First-principles data

The neutral Va_{V} defect (site 2 of 3) in WV3SeTe7 in R3m (36-atom cell, from the pure elements) was studied in SOGGA (remark: doubtful: it includes the strain energy of another functional's geometry), where its defect formation energy equals 2.30 eV.

Within r2SCAN, a neutral Co vacancy (6-fold site) in Ti4Co7Ge6 in Im-3m (34-atom cell, from the pure elements) (remark: doubtful: it includes the strain energy of another functional's geometry) is found to have a defect formation energy of 1.90 eV.

Within OFR2, a neutral Ir-on-Pt antisite (next to 8 Al and 4 Ir) in IrPt2Al3 in I4/mmm (24-atom cell, from the pure elements) (remark: doubtful: it includes the strain energy of another functional's geometry) is found to have a defect formation energy of 0.04 eV.

The neutral Va_{Al} defect (site 2 of 4) in YZr3Al8 in P3m1 (36-atom cell, from the pure elements) was studied in HSE06 (remark: doubtful: it includes the strain energy of another functional's geometry), where its defect formation energy equals 2.63 eV.

The neutral Va_{In} defect (site 2 of 2) in Ti12PtIn3 in P4/mmm (32-atom cell, from the pure elements) was studied in r2SCAN+rVV10, where its defect formation energy equals 3.96 eV.

Within PBEsol, the neutral Cs_{K} defect in CsKIn2Pb2 in P4mm (24-atom cell, from the pure elements) is found to have a defect formation energy of -0.10 eV.

The neutral H_{i} defect in MnCr2GeS6 in R3 (30-atom cell, from the pure elements) was studied in r2SCAN+rVV10, where its defect formation energy equals 0.39 eV.

The neutral Cu_{In} defect in CaCuIn in P31m (27-atom cell, from the pure elements) was studied in r2SCAN, where its defect formation energy equals 1.18 eV.